With r2SCAN+SOC, we obtain for neutral antisite Ta on the Nb sublattice (site 4 of 5) in TaNb5As2P4 [Cm] (36-atom supercell, elemental reference states) (remark: doubtful: it includes the strain energy of another functional's geometry) a defect formation enthalpy ΔHf of 0.2 eV.

With r2SCAN, we obtain for YLuH2O2S2 [Pm] an effective mass of electrons of 1.33 m0.

With rev-vdW-DF2, we obtain for Nb3TaVN5 [Cm] (remark: doubtful: it includes the strain energy of another functional's geometry) a mixing energy relative to Nb3V2N5 and Nb3Ta2N5 in the Cm structure of 7.038 meV per atom.

With r2SCAN-L, we obtain for CaLa2Ag2Al7 [R3m] an electronic density of states near the Fermi level (within about 0.4 eV) of 0.426 states/eV per atom.

With PBEsol, we obtain for the (11-20) surface plane of HfTiAsP [P-3m1] (film thickness 7.2 Å) a mean nearest-neighbor separation of 2.446 angstrom, a height difference between the highest and lowest nuclei in the film of 5.952 angstrom and a min. internuclear distance of 2.331 angstrom.

Calculations on the (11-20) surface plane of BaRhBiO6 [P312] (film thickness 10.8 Å) with BEEF-vdW yield a maximum spin magnetic moment on a single atom of 0.660 Bohr magnetons.

With PBEsol, we obtain for a neutral Ge vacancy (site 1 of 4) in SnGe [R3m] (32-atom cell) an electronic density of states near the Fermi level (within about 0.4 eV) of 0.246 states/eV per atom.

With r2SCAN, we obtain for a neutral Pd vacancy (6-fold site) in Sr3Pd7Si2 [C2/m] (36-atom cell, from the pure elements) a defect formation enthalpy ΔHf of 2.0 eV.

With HISS, we obtain for the (001) surface of Bi5Se8 [F-43m] (11.9 Å film) a computed band gap of 0.0 eV.

With PBEsol+DMFT, we obtain for Ca on the Mg site in Rb2MgMnF6 [P4/mmm] (1-in-4 replacement) (remark: not the ground state) a largest lasting magnetic moment of any d shell in the paramagnetic regime of 4.914 Bohr magnetons and a largest instantaneous d-shell magnetic moment of 4.922 Bohr magnetons.

With PBEsol, we obtain for a neutral Nb-on-Rh antisite in NbRhSi [Pnma] (24-atom cell) an electronic density of states near the Fermi level (within about 0.4 eV) of 0.517 states/eV per atom.

Calculations on the (1 1 0) surface plane of Au5Zn4Al [P4/mmm] (film thickness 4.5 Å) with HISS (remark: doubtful: it includes the strain energy of another functional's geometry) yield a surface energy per unit area of 0.8 J m-2.

With LDA, we obtain for Cl on the O site in cubic BaNbO3 (1-in-24 replacement) (remark: doubtful) an electronic density of states near the Fermi level (within about 0.4 eV) of 0.287 states/eV per atom.

Calculations on Sn2Te2Se [R-3m] with HSE06 yield a computed band gap of 0.0 eV.

Calculations on Ge substituting for Sn in Mg3RuPd2Sn3 [P-62m] (1 in 9) with r2SCAN yield an energy of substitution of 0.0 eV.

Calculations on zircon-type scandium orthoarsenate [I4_1/amd] with r2SCAN yield a bulk modulus K of 163 GPa.

Calculations on the (0 0 1) surface plane of Sr5Zn2 [C2/c] (film thickness 8.1 Å) with PBEsol yield an electronic density of states near the Fermi level (within about 0.2 eV) of 1.101 states/eV per atom.

With MACE-MPA-0 (machine-learned potential), we obtain for La4Y3AlO12 [P-1] a G_Hill of 60.08 GPa, an aggregate Young's modulus Y (VRH) of 157.3 GPa, a Γ-point frequency of the computational cell's topmost phonon branch of 621.2 cm^-1, a mixing energy relative to LaYO3 and LaAlO3 in the Pnma structure of 60.21 meV per atom, a polycrystalline Poisson's ratio ν (Hill average) of 0.309 and a longitudinal wave speed cL in a polycrystal of 6.041 km s⁻¹.

With LDA, we obtain for BaCo2Si2 [I4/mmm] (remark: doubtful: it includes the strain energy of another functional's geometry) a formation enthalpy of -0.6 eV atom⁻¹.

With LDA, we obtain for the (0 1 0) surface plane of SrPtZn [Pnma] (film thickness 8.9 Å) a computed band gap of 0.0 eV.

With PBEsol, we obtain for ZrS [P4/nmm] a formation enthalpy of -1.6 eV atom⁻¹.

Calculations on Fe on the Ni site (next to 8 Ni and 5 Si) in IrNi3Si2 [Pmc2_1] (1-in-12 replacement) with r2SCAN+rVV10 (remark: doubtful: it includes the strain energy of another functional's geometry) yield an energy of substitution of 0.5 eV.

Calculations on the (11-20) surface plane of AuPd2InSn2 [P-3m1] (film thickness 4.6 Å) with PET-MAD-S 1.6 (machine-learned potential) yield a surface energy per unit area of 0.7 J m-2.

With r2SCAN, we obtain for alpha-CTa2 [P-3m1] an electronic density of states near the Fermi level (within about 0.4 eV) of 0.231 states/eV per atom.